DFT results

compound	symmetry	system	theory	remark	surface energy [J/m²]
Tl2PbSb	Pbcm	(230) surface	r2SCAN+rVV10	perhaps lowered by a distortion	0.4
cubic CoIrBe₂	No. 225	(331) facet	DFT-r2SCAN	-	2.6